With ωB97X-D3(BJ), we obtain for gaseous IrI⁻ (quartet, anion of: iridium monoiodide) (remark: a ground state's spin is unsure) a Hirshfeld charge q(Ir) of -0.52 e, a Hirshfeld charge q(I) of -0.48 e, an unpaired spin population on iridium from Hirshfeld analysis of 2.77 and an unpaired spin population on iodine from Hirshfeld analysis of 0.23.
With ωB97X-D3(BJ), we obtain for gaseous Ir(CO)(PH3)⁻ (singlet, anion of: carbonyl(phosphine)iridium) a Hirshfeld charge q(Ir) of -0.46 e, a charge on the carbonyl ligand from Hirshfeld population analysis of -0.38 e and a phosphine Hirshfeld charge of -0.16 e.